BaSr3Au4Pb4 [C2/m] by DFT-PBEsol => formation energy -0.57 eV atom⁻¹